| Compound | System | Theory | Remark | Ionization potential [eV] |
|---|---|---|---|---|
| GeSb2Te4 | sheet | LAK | - | 5.02 |
| GeAs<sub>2</sub>STe<sub>3</sub> | two-dimensional crystal | DFT (LDA) | doubtful | 4.64 |
| YCl3 | sheet, on the lattice of InCl3 | DFT-PBEsol | - | 8.19 |
| WMoO<sub>6</sub> | two-dimensional crystal, +3% in-plane biaxial strain | DFT-r2SCAN | doubtful | 9.30 |
| Sn<sub>2</sub>Ge<sub>2</sub>Se<sub>5</sub>S<sub>3</sub> | two-dimensional crystal, +1.2% in-plane biaxial strain | HSE06@PBE | doubtful | 6.56 |
| MoWS<sub>4</sub> | two-dimensional crystal, in-plane uniaxial ε = +3%, ⊥ shortest lattice translation | DFT-PBE | - | 5.77 |
| Zn2PCl | sheet | PBEsol+D3(BJ) | doubtful | 3.85 |
| ScCl<sub>3</sub> | two-dimensional crystal | DFT-HSE06 | - | 9.16 |
| SnZnSSe | two-dimensional crystal | SCAN | doubtful | 4.97 |
| InGaS<sub>2</sub> | two-dimensional crystal | DFT-PBEsol | doubtful | 6.55 |
| PtSSe | sheet, -1% biaxial strain in its plane | LDA+SOC | doubtful | 6.36 |
| BiSbS<sub>3</sub> | two-dimensional crystal, same cell size and shape as BiSbSe<sub>3</sub> | DFT-PBE | doubtful | 6.27 |